Calculated properties

At the DFT (r2SCAN) level, Cu2HgSiS2Se2 (Fmm2) shows an atomic volume of 20.9 Å³/atom.
At the DFT (LDA) level, MgRuCo2C (P4/mmm) shows a magnetic moment of 0.00 μB per atom.
According to DFT-PBEsol, lanthanum thallium telluride (LaTlTe2) (R-3m) has a lowest optical-branch frequency at the BZ center (negative for an imaginary mode) of 46.00 1/cm, an ε∞ (isotropic average) of 9.929 and a static refractive index n(0) averaged over directions of 3.151.
At the HSE06+D3 level, molybdenum chloride (MoCl6) (P-31m) shows an average electron effective mass of 1.25 m0.
According to DFT (r2SCAN), barium arsenide (BaAs3) (C2/m) (uniaxial strain ε = +2% along [001]) has a distance from Ba to its farthest first-shell neighbor of 3.798 angstrom and a mean transverse strain ε_trans of -0.450 %.
At the DFT-PBEsol level, hexagonal Ta2N (P-31m) (uniaxial strain ε = -1.2% along [1-100]) shows an electronic DOS in a window of about ±0.2 eV centered on the Fermi energy of 0.349 states/eV per atom, an E(ε) − E(0) of 2.086 meV per atom and a uniaxial normal stress (compression negative) of -4.154 GPa.
At the DFT-PBEsol level, WCo2Ni intermetallic (P4/mmm) shows a Fermi-surface average of vF of 2.391 10⁵ m/s, an arithmetic mean of the Voigt and Reuss shear moduli of 148.4 GPa, an isotropic Young's modulus in the Voigt–Reuss–Hill (VRH) scheme of 381.7 GPa, an elastic modulus C11 of 443.1 GPa, an elastic modulus C12 of 208.4 GPa and an elastic modulus C13 of 233.6 GPa.
According to DFT (r2SCAN), Ba4BiTe2I (I4/mmm) has an elastic modulus C13 of 8.06 GPa, an elastic modulus C33 of 57.86 GPa, an elastic modulus C44 of 10.11 GPa, a VRH Poisson's ratio of 0.255, a longitudinal sound velocity vl (polycrystalline) of 3.018 km s⁻¹ and an isotropic aggregate VS of 1.732 km s⁻¹.
According to HSE06@PBE, ordered In0.125Ga0.875Se0.875S0.125 (P3m1) (under an applied pressure of 4.5 GPa) has a calculated lowest direct bandgap of 1.732 eV.
According to rev-vdW-DF2, NbS2 (R-3m) has an electronic DOS in a window of about ±0.2 eV centered on the Fermi energy of 0.637 states/eV per atom and a Fermi-surface average of vF of 4.170 10⁵ m/s.
At the MS-PBEl level, titanium telluride (TiTe2) (P6_3mc) (remark: doubtful: it includes the strain energy of another functional's geometry) shows a formation energy from the elements of -0.73 eV/atom. As measured, TiTe2 (P-3m1) has a formation enthalpy of -50.9 kcal/mol, or -0.736 eV/atom.
At the MACE-MPA-0 (machine-learned potential) level, NaPdAu3C6N6 (P312) (remark: doubtful: it relaxed to a cell whose proportions differ from the given one's by over 8%) shows an atomic volume of 18.9 Å³/atom.
According to hybrid DFT (HSE06), Cu2GeTe3 (Imm2) has a calculated bandgap of 0.00 eV.
At the CAM-B3LYP level, tetragonal CaTiO3 (I4/mcm) (-0.75% uniaxial strain along [110]) shows a calculated bandgap of 6.91 eV. Experiment gives unstrained CaTiO3 (perovskite, Pnma) a band gap of 3.56 eV.
According to mTASK, ordered HfFeIrAl0.5Ga0.5 (P-4m2) has a strong-absorption edge at α = 10 × 10⁴ cm⁻¹ of 1.232 eV, a reflectance at 589 nm of 51.39 %, a RI at 589 nm of 4.593, a k (589 nm) of 2.552, a RI at 193 nm of 2.053 and a k (193 nm) of 2.576.
At the rev-vdW-DF2 level, GeSc4STe6 (P-3m1) shows a formation energy from the elements of -1.10 eV/atom.